We ran DFT-r2SCAN on an O vacancy holding one H (charge 0; with one electron trapped on metals) in amorphous InGaZnO4 of low density (4.75 g/cm³) (remark: not checked against measurements; a learned potential made the glass; such forms are almost never the stable ones; some sites may ionize in a larger cell) and found that its square root of the second central moment of the full In, Ga and H EPR hyperfine pattern (mean over 12 sites) is 484.8 mT, its rms width of the whole ESR spectrum from In, Ga and H hyperfine splittings (smallest of 12 sites) is 72.5 mT, its highest root-mean-square width of the overall ESR hyperfine envelope from In, Ga and H nuclei among 12 sites is 802.8 mT and its site-to-site scatter (1σ, 12 sites) in the standard deviation of the entire EPR pattern arising from In, Ga and H hyperfine interactions is 258.6 mT.